{"compound": "yttrium aluminum garnet (Y3Al5O12)", "system": "As at an interstitial site", "method": "HSE06 hybrid DFT", "remark": "the guest may have taken a host atom's site; this charge state isn't settled", "distance between As and its nearest neighbor Al in the -3 charge state [Å]": 2.27}